LaB2O4Br (P-1, no. 2)
functional: MACE-MPA-0 (machine-learned potential)
Debye temperature derived from elastic moduli: 376.8 K

GaSe, neutral vacant Se site (site 2 of 3) in a sheet, 36-atom cell
functional: PBEsol
ionization potential: 5.48 eV